r2SCAN (VASP) gives Si substituting for P at the (111) coherent twin boundary in gallium phosphide (GaP) [F-43m, No. 216] (rotation-type twin, net charge -1, vs. the equivalent bulk site on whichever side of the polar fault is lower in energy) (remark: not checked against measurements; uncertain by about 0.005 eV from the potential step across the fault) an E_site at d = 1.2 Å from the fault center (cation-face side, hexagonal layer) of 0.007 eV, a relative defect energy ΔE at a cubic (k) site 2.0 Å from the fault mid-plane towards the anion-polar face of 0.004 eV, a segregation energy in a cubic-stacked layer 4.3 Å from the fault centre towards the cation face of -0.002 eV, a relative defect energy ΔE at a cubic (k) site 5.1 Å from the fault mid-plane towards the anion-polar face of 0.003 eV and a segregation energy in a cubic-stacked layer 7.5 Å from the fault centre towards the cation face of 0.000 eV.
PBEsol on rescaled r2SCAN geometries (VASP) gives substitutional In on the Si site at the (6,2) double Shockley stacking fault on the (0001) plane in SiC [P63mc, No. 186] (4H, Zhdanov symbol read toward the Si-face, q = -1, referenced to its hexagonal site in bulk on the low-energy side of the polar stacking fault) (remark: not checked against measurements; uncertain by about 0.01 eV from the potential step across the fault) a relative defect energy ΔE at a cubic (k) site 0.9 Å from the fault mid-plane towards the anion-polar face of 0.217 eV, a segregation energy in a cubic-stacked layer 1.6 Å from the fault centre towards the cation face of 0.151 eV and a segregation energy in a cubic-stacked layer 4.1 Å from the fault centre towards the cation face of 0.081 eV.
r2SCAN (VASP) predicts that the Al vacancy at the intrinsic stacking fault on (111) in Al [Fm-3m] (relative to its site in the bulk) (remark: not checked against measurements) has an E_seg (hexagonal stacking, 1.2 Å from the fault midplane) of -0.053 eV, a site energy at 3.5 Å from the fault center (cubic stacking) of -0.031 eV, a site energy at 5.8 Å from the fault center (cubic stacking) of 0.015 eV and a site energy at 10.4 Å from the fault center (cubic stacking) of -0.001 eV.
PBEsol on rescaled r2SCAN geometries (VASP) gives substitutional Bi on the As sublattice at an anti-phase boundary on (110) in gallium arsenide (GaAs) [F-43m, No. 216] (laterally shifted from the ideal geometry, q = 0, referenced to the corresponding bulk site) (remark: not checked against measurements; the reference site may not be converged) a site energy at 1.1 Å from the fault center with 1 As and 3 Ga neighbors of -0.237 eV and a site energy ΔE for 4-fold Ga coordination, 3.0 Å from the central plane of the planar defect of 0.047 eV.
HSE06 on r2SCAN geometries (VASP) predicts that Tl substituting for Ge at the (111) coherent twin boundary in Ge [Fd-3m, No. 227] (-1 charge state, referenced to the corresponding site in the bulk) (remark: not checked against measurements) has an E_seg (hexagonal stacking, 1.2 Å from the fault midplane) of -0.031 eV and a site energy at 2.1 Å from the fault center (cubic stacking) of 0.007 eV.
PBEsol on rescaled r2SCAN geometries (VASP) predicts that Zn_Au at the (111) intrinsic stacking fault in Au [Fm-3m, No. 225] (relative to the bulk site) (remark: not checked against measurements) has an E_seg (hexagonal stacking, 1.2 Å from the fault midplane) of -0.027 eV and a site energy at 3.6 Å from the fault center (cubic stacking) of -0.016 eV.
HSE06 on r2SCAN geometries (VASP) gives nickel interstitial at an intrinsic-type stacking fault with (111) fault plane in Si [Fd-3m, No. 227] (net charge 0, measured from its minimum-energy position in the bulk) (remark: not checked against measurements) a site energy ΔE for 2-fold Si coordination, 1.6 Å from the central plane of the planar defect of -0.257 eV.
DFT (PBEsol) predicts that a foreign Sn atom on the (111) crystal face of Cu [Fm-3m, No. 225] ((332) vicinal, no reconstruction, step B (close-packed, triangular microfacet), 11.7 Å terraces, 1 Sn/7.6 Å of step, vs. first-layer Sn_Cu at mid-terrace) (remark: not checked against measurements; sensitive to the k-mesh) has a site energy for substitution of a step-edge Cu atom of -0.24 eV, a substitutional site energy at a surface-layer Cu position at the step bottom of 0.83 eV, an energy of the adatom site at the step, with the extra Cu atom at its bulk chemical potential of 0.11 eV and a terrace adatom site energy E_site (bulk reference for the extra host Cu atom) of 0.82 eV.